Ag₂CuPdBr₆ (P1, #1) by r2SCAN+rVV10 => conduction-band density-of-states effective mass 7.0 mₑ, electron effective density of states (Nc) at room temperature 4.6e+20 per cm³, E(next same-spin CB) − E(lowest CB) 0.58 eV, hole effective mass m_p* 4.0 mₑ, effective hole mass for density of states calculations 6.6 mₑ, effective density of states in the valence band at room temperature 4.2e+20 per cm³
K2UPuO6 (Fm-3m) by r2SCAN => conduction-band density-of-states effective mass 17 mₑ, electron effective density of states (Nc) at room temperature 1.7e+21 per cm³, E(next same-spin CB) − E(lowest CB) 0.07 eV, separation between E_c↑ and E_c↓ 0.03 eV, hole effective mass m_p* 5.7 mₑ, effective hole mass for density of states calculations 5.8 mₑ
Na₄ZnTeO₆ (C2, #5) by r2SCAN => conduction-band density-of-states effective mass 0.41 mₑ, electron effective density of states (Nc) at room temperature 6.5e+18 per cm³, energy offset of the second conduction band from the first 3.84 eV, hole effective mass m_p* 11 mₑ, effective hole mass for density of states calculations 19 mₑ, effective density of states in the valence band at room temperature 2e+21 per cm³
TlV(SO₄)₂ (P-3, #147) by r2SCAN+U => conduction-band density-of-states effective mass 5.2 mₑ, electron effective density of states (Nc) at room temperature 3e+20 per cm³, E(next same-spin CB) − E(lowest CB) 2.00 eV, separation between E_c↑ and E_c↓ 1.30 eV, hole effective mass m_p* 5.8 mₑ, effective hole mass for density of states calculations 8.0 mₑ
K₂SrUTe₄ (P2/m, #10) by r2SCAN+rVV10 => conduction-band density-of-states effective mass 2.6 mₑ, electron effective density of states (Nc) at room temperature 1e+20 per cm³, E(next same-spin CB) − E(lowest CB) 0.28 eV, separation between E_c↑ and E_c↓ 1.11 eV, hole effective mass m_p* 1.1 mₑ, effective hole mass for density of states calculations 1.2 mₑ
AsTeAt (P3m1, #156) by r2SCAN+rVV10 => conduction-band density-of-states effective mass 0.62 mₑ, electron effective density of states (Nc) at room temperature 1.2e+19 per cm³, energy offset of the second conduction band from the first 0.45 eV, hole effective mass m_p* 0.51 mₑ, effective hole mass for density of states calculations 2.9 mₑ, effective density of states in the valence band at room temperature 1.2e+20 per cm³
NaCaF₄ (C2/m, #12) by r2SCAN => conduction-band density-of-states effective mass 4.9 mₑ, electron effective density of states (Nc) at room temperature 2.7e+20 per cm³, hole effective mass m_p* 1.3 mₑ, effective hole mass for density of states calculations 2.3 mₑ, effective density of states in the valence band at room temperature 8.6e+19 per cm³, energy offset ΔE to the next same-spin valence band 0.30 eV
RaV₂F₆ (P-31m, #162) by r2SCAN+U => conduction-band density-of-states effective mass 0.53 mₑ, electron effective density of states (Nc) at room temperature 9.6e+18 per cm³, E(next same-spin CB) − E(lowest CB) 1.90 eV, energy offset ΔE to the next same-spin valence band 0.00 eV
CsNiCl3-type CsCdBr₃ by r2SCAN+rVV10 => conduction-band density-of-states effective mass 0.34 mₑ, electron effective density of states (Nc) at room temperature 5e+18 per cm³, energy offset of the second conduction band from the first 0.37 eV, hole effective mass m_p* 1.5 mₑ, effective hole mass for density of states calculations 5.6 mₑ, effective density of states in the valence band at room temperature 3.4e+20 per cm³
LaVON₂ (P1, #1) by r2SCAN => conduction-band density-of-states effective mass 2.8 mₑ, electron effective density of states (Nc) at room temperature 1.2e+20 per cm³, energy offset of the second conduction band from the first 0.25 eV, hole effective mass m_p* 1.3 mₑ, effective hole mass for density of states calculations 1.9 mₑ, effective density of states in the valence band at room temperature 6.4e+19 per cm³
C₈H₁₁N₉O₅ (P2₁/m, #11) by r2SCAN+rVV10 => conduction-band density-of-states effective mass 2.8 mₑ, electron effective density of states (Nc) at room temperature 1.2e+20 per cm³, energy offset of the second conduction band from the first 0.26 eV, hole effective mass m_p* 8.1 mₑ, effective hole mass for density of states calculations 5.5 mₑ, effective density of states in the valence band at room temperature 3.2e+20 per cm³
NaBa3SbO6 (R-3c) by r2SCAN => conduction-band density-of-states effective mass 0.45 mₑ, electron effective density of states (Nc) at room temperature 7.5e+18 per cm³, energy offset of the second conduction band from the first 0.70 eV, hole effective mass m_p* 3.3 mₑ, effective hole mass for density of states calculations 6.1 mₑ, effective density of states in the valence band at room temperature 3.8e+20 per cm³
Ba3RuO6 (P21/c) by r2SCAN => conduction-band density-of-states effective mass 7.4 mₑ, electron effective density of states (Nc) at room temperature 5e+20 per cm³, E(next same-spin CB) − E(lowest CB) 0.00 eV, hole effective mass m_p* 8.5 mₑ, effective hole mass for density of states calculations 11 mₑ, effective density of states in the valence band at room temperature 9.1e+20 per cm³
K₄CuV₅O₁₅Cl (P4, #75) by r2SCAN => conduction-band density-of-states effective mass 11 mₑ, electron effective density of states (Nc) at room temperature 9.1e+20 per cm³, E(next same-spin CB) − E(lowest CB) 0.04 eV, separation between E_c↑ and E_c↓ 0.02 eV, hole effective mass m_p* 1.9 mₑ, effective hole mass for density of states calculations 4.1 mₑ
K₃Na₃HgF₈ (R-3m, #166) by r2SCAN => conduction-band density-of-states effective mass 0.88 mₑ, electron effective density of states (Nc) at room temperature 2.1e+19 per cm³, energy offset of the second conduction band from the first 3.58 eV, hole effective mass m_p* 14 mₑ, effective hole mass for density of states calculations 25 mₑ, effective density of states in the valence band at room temperature 3.1e+21 per cm³
Ba₃Nb₆Si₄O₂₆ (P-62m, #189) by r2SCAN => conduction-band density-of-states effective mass 3.3 mₑ, electron effective density of states (Nc) at room temperature 1.5e+20 per cm³, energy offset of the second conduction band from the first 0.23 eV, hole effective mass m_p* 7.9 mₑ, effective hole mass for density of states calculations 15 mₑ, effective density of states in the valence band at room temperature 1.4e+21 per cm³
Ba₃(BO₃)Br₃ (P-1, #2) by r2SCAN+rVV10 => conduction-band density-of-states effective mass 0.45 mₑ, electron effective density of states (Nc) at room temperature 7.6e+18 per cm³, energy offset of the second conduction band from the first 0.37 eV, hole effective mass m_p* 41 mₑ, effective hole mass for density of states calculations 12 mₑ, effective density of states in the valence band at room temperature 9.8e+20 per cm³
TlMoH₂Cl₈ (P-1, #2) by r2SCAN+U+rVV10 => conduction-band density-of-states effective mass 1.9 mₑ, electron effective density of states (Nc) at room temperature 6.3e+19 per cm³, E(next same-spin CB) − E(lowest CB) 0.14 eV, separation between E_c↑ and E_c↓ 0.76 eV, hole effective mass m_p* 2.9 mₑ, effective hole mass for density of states calculations 2.3 mₑ
BaMgS₂ (P2₁/c, #14) by r2SCAN+rVV10 => conduction-band density-of-states effective mass 2.0 mₑ, electron effective density of states (Nc) at room temperature 7.1e+19 per cm³, energy offset of the second conduction band from the first 0.00 eV, hole effective mass m_p* 0.79 mₑ, effective hole mass for density of states calculations 1.9 mₑ, effective density of states in the valence band at room temperature 6.8e+19 per cm³
K₂CaV₂O₇ (P-1, #2) by r2SCAN => conduction-band density-of-states effective mass 14 mₑ, electron effective density of states (Nc) at room temperature 1.4e+21 per cm³, energy offset of the second conduction band from the first 0.00 eV, hole effective mass m_p* 8.9 mₑ, effective hole mass for density of states calculations 8.9 mₑ, effective density of states in the valence band at room temperature 6.7e+20 per cm³
Ca₂AlO₃Br (P4/nmm, #129) by r2SCAN+rVV10 => conduction-band density-of-states effective mass 1.2 mₑ, electron effective density of states (Nc) at room temperature 3.4e+19 per cm³, energy offset of the second conduction band from the first 0.24 eV, hole effective mass m_p* 1.3 mₑ, effective hole mass for density of states calculations 2.9 mₑ, effective density of states in the valence band at room temperature 1.2e+20 per cm³
CsSrMnBr₅ (C2/c, #15) by r2SCAN+U+rVV10 => conduction-band density-of-states effective mass 0.24 mₑ, electron effective density of states (Nc) at room temperature 3e+18 per cm³, E(next same-spin CB) − E(lowest CB) 1.16 eV, separation between E_c↑ and E_c↓ 0.32 eV, hole effective mass m_p* 2.3 mₑ, effective hole mass for density of states calculations 1.4 mₑ
ordered In₀.₈₇₅Al₀.₁₂₅Sb (F-43m, #216) by r2SCAN+rVV10 => conduction-band density-of-states effective mass 0.026 mₑ, electron effective density of states (Nc) at room temperature 1e+17 per cm³, energy offset of the second conduction band from the first 0.43 eV, hole effective mass m_p* 0.34 mₑ, effective hole mass for density of states calculations 1.2 mₑ, effective density of states in the valence band at room temperature 3.4e+19 per cm³
C12S2Cl10 (C2/c) by r2SCAN+rVV10 => conduction-band density-of-states effective mass 1.9 mₑ, electron effective density of states (Nc) at room temperature 6.4e+19 per cm³, energy offset of the second conduction band from the first 0.05 eV, hole effective mass m_p* 4.0 mₑ, effective hole mass for density of states calculations 5.8 mₑ, effective density of states in the valence band at room temperature 3.5e+20 per cm³